{"formula": "Si", "sg": "Fd-3m", "case": "interstitial K at the Frank partial of interstitial type, Burgers vector 1/3⟨111⟩, line along ⟨110⟩, fault plane (111), core structure: 5/7 ring, with every atom fourfold, one defect per 15.4 Å of line", "xc": "r²SCAN", "remark": "this method missed its lab check", "binding energy to the dislocation (positive = attractive) for a mid-gap Fermi level, charge state 0 at the core and +1 in the bulk [eV]": 3.06, "Eb to the dislocation (q = +1, Eb > 0 attractive) [eV]": 2.87, "Eb to the dislocation (q = 0, Eb > 0 attractive) [eV]": 3.41}
{"formula": "GaAs (gallium monoarsenide)", "sg": "F-43m", "case": "tellurium on the arsenic sublattice at the As-core 30° Shockley partial dislocation, Burgers vector 1/6⟨112⟩, line along ⟨110⟩, glide plane (111), core structure: glide set, with its core atoms paired along the line, one defect per 16.0 Å of line", "xc": "dielectric-dependent r2SCAN hybrid on r2SCAN geometries", "remark": "the same calculation in r2SCAN missed its lab check in Si; the core shifts or is rebuilt, so it depends on the defects' spacing; includes the potential of a charged line, which depends on the cell", "binding energy to the dislocation (positive = attractive) for a mid-gap Fermi level, charge state -1 at the core and +1 in the bulk [eV]": 0.51}
{"formula": "SiC", "sg": "P63mc", "case": "Al on Si's site at the threading edge (a-type) dislocation, 4H polytype, Burgers vector 1/3⟨11-20⟩, line along [0001], glide plane (1-100), lowest core structure found, one defect per 10.1 Å of line", "xc": "r²SCAN", "remark": "this method missed its lab check in Si; may not be converged with the cell's size; a better reconstructed core would probably bind less", "Eb to the dislocation (q = -1, Eb > 0 attractive) [eV]": 1.26, "Eb to the dislocation (q = 0, Eb > 0 attractive) [eV]": 2.19}
{"formula": "GaN (gallium mononitride)", "sg": "P6_3mc", "case": "nickel on the gallium sublattice at a threading mixed dislocation with b = 1/3⟨11-23⟩, 1/3⟨11-23⟩(1-100) slip system, dislocation line along [0001], lowest-energy core configuration found, 1 defect per 10.4 Å of dislocation length", "xc": "r²SCAN", "remark": "this method missed its lab check in Si; may not be converged with the cell's size", "Eb to the dislocation (q = 0, Eb > 0 attractive) [eV]": 1.51, "Eb to the dislocation (q = -1, Eb > 0 attractive) [eV]": 1.56}
{"formula": "Mo (molybdenum)", "sg": "Im-3m", "case": "interstitial oxygen atom at the 1/2⟨111⟩ edge dislocation, dislocation with b = 1/2⟨111⟩ lying along ⟨112⟩ in the (110) slip plane, defect–image distance 7.7 Å along the line", "xc": "RPBE on PBEsol geometries", "remark": "the same calculation in r2SCAN missed its lab check in other metals", "binding energy to the dislocation (positive = attractive) [eV]": 2.11}
{"formula": "W (wolfram)", "sg": "Im-3m", "case": "substitutional Ti on the W site at the 1/2⟨111⟩ 71° mixed dislocation, dislocation with b = 1/2⟨111⟩ lying along ⟨111⟩ in the (110) slip plane, defect–image distance 8.2 Å along the line", "xc": "RPBE on PBEsol geometries", "remark": "the same calculation in r2SCAN missed its lab check", "binding energy to the dislocation (positive = attractive) [eV]": 0.16}